intermetallic NbMoW₆ [Pmmm] | DFT (PBEsol) | theoretical VBM–CBM gap 0.0 eV
TiPdAl [P63/mmc] | r²SCAN+SOC | theoretical VBM–CBM gap 0.0 eV
Pd8Au3, (100) film, about 8 Å thick ({510} on the underlying cubic axes), with Pt for the outermost Pd | HSEsol | theoretical VBM–CBM gap 0.0 eV
bismuth copper oxide Bi₂CuO₄ [I4/mmm], (100) slab, slab thickness = 9.8 Å | HISS | theoretical VBM–CBM gap 0.0 eV [experimental value: bulk Bi2CuO4 (phase not stated): band gap 1.5 eV (photocathode material)]